Computed values

Bi2VO4 [P2/m] was studied in r2SCAN+U+rVV10, where its volume equals 15.1 Å³/atom. Within r2SCAN, Na2NiScO4 [P-1, No. 2] is found to have a bulk modulus of 119 GPa. Within r2SCAN+rVV10, the (101) surface of TeO2 [P212121] is found to have a surface energy of 0.53 J/m2. Within r2SCAN, Ca2LuY2Co5C5 [P42/mmc] is found to have a lead of parallel spins over the best other order of -62 meV per magnetic atom.